{"formula": "AlZnCa", "sg": "C2/m, no. 12", "xc": "PET-MAD-S 1.6 (machine-learned potential)", "ΔEf [eV per atom]": -0.34}
{"formula": "Ca2AlTaO6", "sg": "Fm-3m", "xc": "r2SCAN+D3(BJ)", "static k value": 88.0, "lab value": "Ca(Al0.5Ta0.5)O3 (alloy, perovskite, P21/c): static permittivity = 20 (ceramic, microwave frequency)"}
{"formula": "Ca₄TeSe₃", "sg": "R3̄m, no. 166", "xc": "r2SCAN", "atomic volume [Å^3/atom]": 27.6}
{"formula": "strontium selenide", "sg": "R3m, no. 160", "xc": "GW (G₀W₀@HSE06)", "theoretical bandgap energy [eV]": 3.95, "lab value": "SrSe (phase not stated): band gap = 3.81 eV (2 K, indirect, X-Γ)"}
{"formula": "HgSnSrO₂I₂", "sg": "Cm, no. 8", "xc": "HSE12s", "theoretical Eg (direct) [eV]": 3.055}
{"formula": "Nb₂TaZrN₄", "sg": "Pmm2, no. 25", "xc": "r2SCAN", "cell parameter a [Å]": 3.013, "b-axis length [Å]": 5.566, "c [Å]": 5.222, "crystallographic density Dx [g cm⁻³]": 9.746, "mean NN distance [Å]": 2.212}
{"formula": "Mg3SSe2", "sg": "P3m1", "xc": "LDA", "CBM effective mass [m₀]": 0.21}
{"formula": "InAg₂Au", "sg": "Pmmm, no. 47", "xc": "r2SCAN", "electron-phonon mass enhancement parameter λ": 0.405, "conduction-electron mean free path at 300 K [nm]": 14.89}
{"formula": "GaAuZr₂", "sg": "I4/mmm, no. 139", "xc": "PBEsol", "remark": "without LO-TO splitting", "highest Γ-point phonon frequency [cm^-1]": 219}
{"formula": "Al₂Cd₃ZnSrBaSi₂", "sg": "P1, no. 1", "xc": "HSE06", "DOS near EF (about ±0.4 eV) [states/eV per atom]": 0.230, "mixing enthalpy with respect to C2 Sr₂ZnCd₃Al₂Si₂ and C2 Ba₂ZnCd₃Al₂Si₂ [meV/atom]": 3.559}
{"formula": "Zn₃PbSSe₃", "sg": "P3m1, no. 156", "xc": "PBEsol", "CBM effective mass [m₀]": 0.71}
{"formula": "Ga₄InP₃Sb₂", "sg": "R3m, no. 160", "case": "-1.5% (0001) biaxial strain", "xc": "PBEsol", "atomic volume [Å^3/atom]": 23.9}
{"formula": "SnCd₄Te₅", "sg": "R3m, no. 160", "xc": "MACE-MPA-0+D3(BJ) (machine-learned potential)", "remark": "without LO-TO splitting", "highest Γ-point phonon frequency [cm^-1]": 161}
{"formula": "MgLaZn2Ga", "sg": "I-4m2", "xc": "TM", "DOS near EF (about ±0.2 eV) [states/eV per atom]": 0.557}
{"formula": "FeSi2", "sg": "Fm-3m", "case": "-1% biaxial strain in the (111) plane", "xc": "GW (G₀W₀@PBE)", "DOS near EF (about ±0.2 eV) [states/eV per atom]": 0.898, "average Fermi velocity [10⁵ m/s]": 3.989}
{"formula": "Al₃Sc₄", "sg": "P6/mmm, no. 191", "xc": "PBEsol", "stiffness matrix element C33 [GPa]": 115.9, "stiffness matrix element C44 [GPa]": 39.15, "Poisson's ratio (Hill)": 0.256, "vL (polycrystal) [km/s]": 6.585, "vt (polycrystal) [km/s]": 3.771, "ΘD (elastic) [K]": 461.4}